First-principles data

KLaSn2O6 (space group P4/mmm) by HSE06@PBE -> calculated lowest direct band-gap energy E_dir 3.712 eV
trigonal Zn3Hg4MgS8 (space group P3m1) by GAM -> m_e* 0.13 m_0
monoclinic Pt3SnSe8 (space group C2/m) by MACE-MPA-0 (machine-learned potential) (remark: doubtful: it includes the strain energy of another functional's geometry) -> enthalpy of formation -0.37 eV/atom
orthorhombic ZnCo (space group Pmmn), on the lattice of PdZn by HISS -> density of states within about 0.2 eV of the Fermi energy 0.274 states/eV per atom, spin polarization near E_F -14.95 %, maximum local spin moment 1.889 Bohr magnetons
triclinic C8H7IO2Ru (space group P-1) by AK13 (remark: doubtful) -> m_e* 4.26 m_0
orthorhombic C3H5Br5NNb (space group Pna21) by PET-MAD-S 1.6+D3(BJ) (machine-learned potential) -> min. optical phonon freq. at Γ (imag. as negative) 14.90 1/cm
FrNa2LiCu2P2 (space group C2/m), at 3 GPa by DFT (PBEsol) -> longest P–X distance (X = first-shell neighbor) 2.410 Å, volume change -13.06 %
2H-BaNiO3 (space group P63/mmc), -1% biaxial strain in the (0001) plane by DFT (PBEsol) -> calculated lowest direct band-gap energy E_dir 1.095 eV
monoclinic AuFeAs4 (space group P2/m) by BEEF-vdW -> atomic volume 18.7 A^3/atom
rhombohedral CTe2 (space group R-3m) by DFT-LDA -> calculated lowest direct band-gap energy E_dir 0.835 eV
urea (CH4N2O) (space group P-421m) by DFT-LDA -> min. optical phonon freq. at Γ (imag. as negative) 67.08 1/cm
calcite-type InBO3 (space group R-3c), -2% uniaxial strain along [1-100] by PET-OMat-S (machine-learned potential) -> total energy per atom referenced to zero strain 2.895 meV atom⁻¹, applied uniaxial stress (σ > 0 for tension) -4.160 GPa
orthorhombic SnTi2PbO6 (space group Amm2), -1.5% uniaxial strain along [100] by DFT (PBEsol) -> total energy per atom referenced to zero strain 0.951 meV atom⁻¹, applied uniaxial stress (σ > 0 for tension) -1.720 GPa
tetragonal Rh2BaGe2 (space group I4/mmm) by r2SCAN meta-GGA -> density of states within about 0.2 eV of the Fermi energy 0.242 states/eV per atom
tetragonal Ni9Fe2As (space group P4/mmm) by MACE-MPA-0 (machine-learned potential) (remark: without LO-TO splitting) -> ω_max(Γ) 264 1/cm
rhombohedral CSe2 (space group R-3m) by rVV10 -> elastic stiffness coefficient c44 1.41 GPa
tetragonal Fe2CoMn (space group P4/mmm), +1.5% uniaxial strain along [001] by DFT-LDA -> element-resolved orbital moment for the most magnetic element 0.057 Bohr magnetons, total energy per atom referenced to zero strain 0.573 meV atom⁻¹, applied uniaxial stress (σ > 0 for tension) 1.499 GPa
orthorhombic Au2NiCo3Mn2N (space group Fmm2), -1.5% biaxial strain in the (001) plane by HSEsol -> calculated E_g 0.00 eV
hexagonal ZnNi6Mn (space group P-6m2), -3.6% uniaxial strain along [1-100], other dimensions held by DFT (PBEsol) -> density of states within about 0.2 eV of the Fermi energy 1.085 states/eV per atom, spin polarization near E_F -24.48 %, maximum local spin moment 2.891 Bohr magnetons, applied uniaxial stress (σ > 0 for tension) -13.15 GPa
tetragonal SnPt5Sb (space group P4/mmm) by optPBE-vdW -> atomic volume 18.4 A^3/atom
CoNiGa2 (space group P4mm) by r2SCAN meta-GGA (remark: doubtful: the cells may be in different spin or electronic states, so their differences needn't come from the stated change) -> enthalpy of formation -0.26 eV/atom
orthorhombic InAu3Sb2 (space group Cmcm), +2% uniaxial strain along [100], other dimensions held by N12 -> calculated E_g 0.00 eV
rhombohedral BeCd4S5 (space group R3m) by DFT (PBEsol) -> atomic volume 22.6 A^3/atom
tetragonal CuAg4Ba2Ge3 (space group P-4m2) by PET-MAD-S 1.6 (machine-learned potential) (remark: without LO-TO splitting) -> ω_max(Γ) 173 1/cm
cubic Pd7Fe (space group Fm-3m), +1.5% biaxial strain in the (110) plane by r2SCAN meta-GGA -> atomic volume 14.9 A^3/atom
orthorhombic Zn4CdS3Te2 (space group Imm2) by PET-OMAD-S (machine-learned potential) -> min. optical phonon freq. at Γ (imag. as negative) 33.82 1/cm
HfZr3S3Se5 (space group Cm) by EV93 (remark: doubtful) -> m_e* 0.59 m_0
tetragonal ZnCd2MgTe4 (space group P-42m) by PET-MAD-S 1.6 (machine-learned potential) -> min. optical phonon freq. at Γ (imag. as negative) 40.99 1/cm
trigonal MgPbSrH6 (space group P3m1) by DFT (PBEsol) -> m_e* 0.27 m_0
rhombohedral C5N4 (space group R3c), +1% biaxial strain in the (11-20) plane by rev-vdW-DF2 (remark: doubtful: two programs disagree under rev-vdW-DF2) -> direction-averaged hole mass m_h (harmonic mean) 3.103 m_0
trigonal Ga2B2As3Sb (space group P3m1), +2% biaxial strain in the (10-10) plane by r2SCAN meta-GGA -> density of states within about 0.2 eV of the Fermi energy 0.161 states/eV per atom, total energy per atom referenced to zero strain 8.340 meV atom⁻¹, avg. in-plane stress (+ = tension) 3.526 GPa
orthorhombic KYSrSe3 (space group Cmcm) by r2SCAN meta-GGA (remark: doubtful: the cell may not be fully relaxed) -> atomic volume 54.5 A^3/atom